| Compound | Space group | Case | Method | Calculated energy gap [eV] |
|---|---|---|---|---|
| Zn5MgS6 | No. 12 | - | WC | 0.26 |
| Ag2SiS3 | Cc | -2% uniaxial strain along [010] | HISS | 3.11 |
| MoGeSi | No. 15 | using the TiGeSi cell parameters | r²SCAN+SOC | 0.00 |
| LaScIn2O6 | No. 148 | ε_[11-20] = +0.8%, uniaxial | r²SCAN+rVV10 | 3.34 |